AlAs/AlAs1−xPx (x = 0.4375) (substrate: GaAs(001))
functional: HSE06 + spin-orbit coupling
electron barrier from the first layer into the second: -0.210 eV
hole barrier from the first layer into the second: 0.152 eV
calculated first layer's gap: 1.97 eV
calculated second layer's gap: 1.91 eV

InxGa1−xP (x = 0.4375)/In0.375Ga0.625As0.375P0.625 (substrate: In0.4375Ga0.5625P(001))
functional: HSE06 + spin-orbit coupling
electron barrier from the first layer into the second: -0.167 eV
hole barrier from the first layer into the second: -0.254 eV
calculated first layer's gap: 1.99 eV
calculated second layer's gap: 1.57 eV

CdSe/CdxMg1−xSe (x = 0.125) (substrate: Hg0.5625Mg0.4375Se(110))
functional: HSE06 + spin-orbit coupling
electron barrier from the first layer into the second: 0.968 eV
hole barrier from the first layer into the second: 0.626 eV
calculated first layer's gap: 1.38 eV
calculated second layer's gap: 2.97 eV

In0.25Al0.75As/In0.1875Al0.3125Ga0.5As0.4375P0.5625 on In0.25Al0.75As(001)
functional: HSE06 + spin-orbit coupling
electron barrier from the first layer into the second: -0.0879 eV
hole barrier from the first layer into the second: -0.110 eV
calculated first layer's gap: 1.93 eV
calculated second layer's gap: 1.73 eV

GaSb/GaAs0.125Sb0.875 on GaSb(001)
functional: HSE06 + spin-orbit coupling
electron barrier from the first layer into the second: -0.163 eV
hole barrier from the first layer into the second: 0.0119 eV
calculated first layer's gap: 0.589 eV
calculated second layer's gap: 0.438 eV

Al0.875Ga0.125Sb/In0.875Ga0.125As0.875Sb0.125 on GaSb(001)
functional: HSE06 + spin-orbit coupling
electron barrier from the first layer into the second: -1.35 eV
hole barrier from the first layer into the second: 0.0990 eV
calculated first layer's gap: 1.39 eV
calculated second layer's gap: 0.143 eV

InxAl1−xP (x = 0.1875)/In0.0625Al0.25Ga0.6875P (substrate: AlP0.75Sb0.25(110))
functional: HSE06 + spin-orbit coupling
electron barrier from the first layer into the second: 0.182 eV
hole barrier from the first layer into the second: -0.367 eV
calculated first layer's gap: 2.16 eV
calculated second layer's gap: 1.97 eV

InxAl1−xP (x = 0.0625)/InxGa1−xP (x = 0.375) (substrate: In0.375Ga0.625P(001))
functional: HSE06 + spin-orbit coupling
electron barrier from the first layer into the second: 0.487 eV
hole barrier from the first layer into the second: -0.442 eV
calculated first layer's gap: 2.01 eV
calculated second layer's gap: 2.06 eV

In0.9375Al0.0625As0.875Sb0.125/In0.6875Al0.3125As0.6875Sb0.3125 (substrate: GaSb(001))
functional: HSE06 + spin-orbit coupling
electron barrier from the first layer into the second: 0.399 eV
hole barrier from the first layer into the second: -0.0331 eV
calculated first layer's gap: 0.250 eV
calculated second layer's gap: 0.616 eV

InxAl1−xP (x = 0.5625)/GaAs (substrate: In0.4375Ga0.5625As(001))
functional: HSE06 + spin-orbit coupling
electron barrier from the first layer into the second: -0.416 eV
hole barrier from the first layer into the second: -0.700 eV
calculated first layer's gap: 1.92 eV
calculated second layer's gap: 0.806 eV

AlP0.875Sb0.125/AlP0.75Sb0.25 on AlP(001)
functional: HSE06 + spin-orbit coupling
electron barrier from the first layer into the second: -0.00235 eV
hole barrier from the first layer into the second: -0.415 eV
calculated first layer's gap: 1.58 eV
calculated second layer's gap: 1.16 eV

InxGa1−xAs (x = 0.0625)/GaAs1−xSbx (x = 0.0625) (substrate: GaAs(001))
functional: HSE06 + spin-orbit coupling
electron barrier from the first layer into the second: 0.0253 eV
hole barrier from the first layer into the second: -0.0834 eV
calculated first layer's gap: 1.19 eV
calculated second layer's gap: 1.13 eV

Si/Si1−xSnx (x = 0.0625) (substrate: Si(001))
functional: HSE06 + spin-orbit coupling
electron barrier from the first layer into the second: -0.0196 eV
hole barrier from the first layer into the second: -0.257 eV
calculated first layer's gap: 1.12 eV
calculated second layer's gap: 0.846 eV

Si0.59375Ge0.40625/Si0.0625Ge0.9375 on Ge(001)
functional: HSE06 + spin-orbit coupling
electron barrier from the first layer into the second: 0.435 eV
hole barrier from the first layer into the second: -0.289 eV
calculated first layer's gap: 0.614 eV
calculated second layer's gap: 0.760 eV

InxGa1−xAs (x = 0.8125)/InxAl1−xAs (x = 0.75) (substrate: In0.625Al0.375As(001))
functional: HSE06 + spin-orbit coupling
electron barrier from the first layer into the second: 0.303 eV
hole barrier from the first layer into the second: 0.151 eV
calculated first layer's gap: 0.412 eV
calculated second layer's gap: 0.866 eV

ZnxCd1−xSe (x = 0.375)/Hg0.5Zn0.1875Cd0.3125Se (substrate: InP(001))
functional: HSE06 + spin-orbit coupling
electron barrier from the first layer into the second: -0.740 eV
hole barrier from the first layer into the second: -0.306 eV
calculated first layer's gap: 1.62 eV
calculated second layer's gap: 0.572 eV